Computed values

[DFT (PBE)] triiron boride (Cmcm), on the lattice of Re3B: net magnetic moment = 1.86 μB/atom